We ran DFT (PBEsol) on full-Heusler NbFe2Al and found that its calculated E_gap is 0.21 eV.